First-principles data

Calculations on Mg2TaN3 (space group C2/c) with DFT-LDA yield a mean atomic volume of 12 A^3/atom.
With DFT-LDA, we obtain for Ni3Ti (space group Pm-3m) (in the TiIr3 lattice) (remark: doubtful: the average over energy may be far from the value at the Fermi level itself, and can even change the other way) a N(E) within ~0.2 eV of EF of 0.971 states/eV per atom and a mean Fermi velocity ⟨vF⟩ of 1.221 10⁵ m/s.
With DFT (r2SCAN), we obtain for In3Ga2As2P3 (space group R3m) an orientationally averaged effective hole mass (harmonic average) of 0.124 m₀.
Calculations on Co2GeSn2 (space group P-3m1) with optB88-vdW yield an E_form of 0.0 eV per atom.